According to DFT (r2SCAN), LaPt₂Ge in Pnma has an abs. cross section per particle volume (small sphere in water, 400–700 nm) of 13 μm²/μm³ and an abs. cross section per particle volume (small sphere in water, 700–1350 nm) of 4.1 μm²/μm³.
According to DFT (r2SCAN), LaNbSi₃ in P6₃/mmc has an abs. cross section per particle volume (small sphere in water, 400–700 nm) of 9.5 μm²/μm³ and an abs. cross section per particle volume (small sphere in water, 700–1350 nm) of 4.6 μm²/μm³.
At the DFT (r2SCAN) level, HfRh4Zn2Ga in P4/mmm shows an abs. cross section per particle volume (small sphere in water, 400–700 nm) of 12 μm²/μm³ and an abs. cross section per particle volume (small sphere in water, 700–1350 nm) of 5.0 μm²/μm³.
At the DFT (r2SCAN) level, NdPdGa in Pnma shows an abs. cross section per particle volume (small sphere in water, 400–700 nm) of 22 μm²/μm³ and an abs. cross section per particle volume (small sphere in water, 700–1350 nm) of 5.1 μm²/μm³.
At the DFT (r2SCAN) level, Li₂In in Cmcm shows an abs. cross section per particle volume (small sphere in water, 400–700 nm) of 17 μm²/μm³ and an abs. cross section per particle volume (small sphere in water, 700–1350 nm) of 9.5 μm²/μm³.
At the DFT (r2SCAN) level, MnNiPtAl in I-4m2 shows an abs. cross section per particle volume (small sphere in water, 400–700 nm) of 20 μm²/μm³ and an abs. cross section per particle volume (small sphere in water, 700–1350 nm) of 6.6 μm²/μm³.
According to DFT (r2SCAN), Sc₅MgZn₃ in P6₃/mcm has an abs. cross section per particle volume (small sphere in water, 400–700 nm) of 20 μm²/μm³ and an abs. cross section per particle volume (small sphere in water, 700–1350 nm) of 7.9 μm²/μm³.
According to DFT (r2SCAN), Ca₂Pt₄GaSn₃ in P-4m2 has an abs. cross section per particle volume (small sphere in water, 400–700 nm) of 30 μm²/μm³ and an abs. cross section per particle volume (small sphere in water, 700–1350 nm) of 5.0 μm²/μm³.